DFT results

- AlGeTe3 (space group Cmc21): r²SCAN+rVV10 E_exf per unit area 17.4 meV/Å², E_exfoliation 49 meV atom⁻¹, monolayer density of states at the Fermi level 0.49 per eV per atom, monolayer WF 5.26 eV, layer thickness between outermost atomic planes 8.03 Å
- NaNb2PS10 (space group C2/c): r²SCAN+rVV10 E_exf per unit area 18.1 meV/Å², E_exfoliation 32 meV atom⁻¹, monolayer ionization energy 5.44 eV, monolayer EA 3.58 eV
- CuAu-I-type MnIr, neutral iridium vacancy (VIr), at the Ir-rich extreme: DFT (r2SCAN) defect formation enthalpy ΔHf 2.55 eV
- kyanite-type Al2GeO5 (space group P-1), germanium interstitial (Ge(i)): DD-RSH-CAM (remark: further charges may be stable) (+4/+2) charge transition level above the VBM 4.73 eV, (+4/+2) charge transition level below the CBM 3.39 eV, (+2/0) charge transition level above the VBM 6.19 eV, (+2/0) charge transition level below the CBM 1.93 eV
- ordered Mg0.5Hg0.25Cd0.25S (space group I-42m), substitutional lithium on the magnesium site (LiMg), optimal growth conditions for forming the defect: r²SCAN with HSE06 band edges (remark: further charges may be stable) defect formation energy at mid-gap 0.40 eV
- NbS4(010) (space group C2/c), top layer S, then 2 S: r²SCAN+rVV10 half the trace of the surface stress tensor (tensile positive) 0.1 N/m
- Li4Ca2MgSi2N6 (space group C2/m), substitutional europium on the calcium site (EuCa): r²SCAN with HSE06 band edges (+1/0) charge transition level above the VBM 2.05 eV, (+1/0) charge transition level below the CBM 2.54 eV, (0/-1) charge transition level above the VBM 4.43 eV, (0/-1) charge transition level below the CBM 0.16 eV
- Zr2N2Se (space group P63/mmc), interstitial hydrogen (H(i)): hybrid DFT (HSE06) (remark: further charges may be stable) (+1/-1) charge transition level above the VBM 1.12 eV, (+1/-1) charge transition level below the CBM 0.04 eV
- Ta1−xCrx (x = 0.5) (space group Im-3m), random substitutional alloy: DFT (r2SCAN) average volume per atom 15.5 Å³ per atom
- α-MgH2(101) (space group P42/mnm), top layer H, then Mg, from the bulk band edges: hybrid DFT (HSE06) electron affinity (EA) 1.97 eV
- PtHg2(111) (space group P4/mmm), top layer PtHg2, then PtHg2: DFT (r2SCAN) half the trace of the surface stress tensor (tensile positive) 1.6 N/m
- YF3 (space group P-3c1), (10-11) surface, ending in 2 F over F, from the bulk band edges: hybrid DFT (HSE06) ionization potential (IP) 11.69 eV
- monoclinic HfO2 (space group P21/c), pair made of substitutional zirconium on the hafnium site and interstitial lithium (Zr(Hf)–Li(i)): hybrid DFT (HSE06) (remark: some electrons of Zr_Hf–Li_i(0) may be the host's own) E_bind (energy cost of separating the pair) for neutral pair from neutral constituents 0.28 eV
- BaPtSb (space group P-6m2), (0001) surface, ending in half a plane of Ba over PtSb: r²SCAN+rVV10 surface energy σ 1.00 J/m^2
- Mg6ZrO8 (space group Fm-3m), substitutional nitrogen on the oxygen site (NO), 8c lattice site at (0.25, 0.25, 0.25) in reduced coordinates: r²SCAN with HSE06 band edges (remark: The perfect crystal gains by a distortion that a defect or a carrier set off in another calculation, so it is probably unstable at 0 K, and these numbers are for the undistorted form) (+1/0) charge transition level above the VBM 1.04 eV, (+1/0) charge transition level below the CBM 5.18 eV, (0/-1) charge transition level above the VBM 2.22 eV, (0/-1) charge transition level below the CBM 3.99 eV
- Ag3Sn2Si3P6 (space group I-43m), tin vacancy (VSn), optimal growth conditions for forming the defect: r²SCAN with HSE06 band edges (remark: further charges may be stable) defect formation energy at mid-gap 0.18 eV
- AgInSeS (space group Cc), N on Se's site: r²SCAN+rVV10 with HSE06 band edges zero-phonon line (ZPL) for electron capture at q = 0 0.74 eV, E_rel (e⁻ capture at q = 0) 0.15 eV, ⟨ħω⟩ (e⁻ capture, initial q = 0) 34 meV, lower bound on the Huang–Rhys factor S for electron capture in charge state 0 4.5, classical barrier for nonradiative electron capture in the 0 charge state 0.56 eV, emission peak energy for radiative electron capture in charge state 0 0.58 eV
- AgGeSbO5 (space group C2/c), germanium on the antimony site (GeSb): hybrid DFT (HSE06) (remark: further charges may be stable) (0/-1) charge transition level above the VBM 0.61 eV, (0/-1) charge transition level below the CBM 1.50 eV
- BaFeF4(010) (space group Cmc21), top layer F, then F and Ba: r²SCAN+U surface energy σ 0.38 J/m^2
- Ce2NCl3(110) (space group Ibam), top layer a half layer of Cl, then Cl, from the bulk band edges: r²SCAN+U ionization potential (IP) 4.78 eV
- Sr3Se2S(10-11) (space group P-3m1), top layer a half layer of S, then Sr: r²SCAN+rVV10 occupied surface-state level above the bulk VBM 0.29 eV, half the trace of the surface stress tensor (tensile positive) 0.0 N/m
- Sc4MgO (space group C2/c), neutral oxygen vacancy (VO), at the O-rich extreme: DFT (r2SCAN) formation energy without structural relaxation 6.56 eV, ΔM_tot -0.8 μB
- AgMg2AlTe4 (space group I-42m), interstitial hydrogen (H(i)): hybrid DFT (HSE06) (+1/-1) charge transition level above the VBM 1.21 eV, (+1/-1) charge transition level below the CBM 1.47 eV
- CdTe1−xSx (x = 0.257) (space group F-43m), random substitutional alloy: r²SCAN+rVV10 ΔHf -0.57 eV atom⁻¹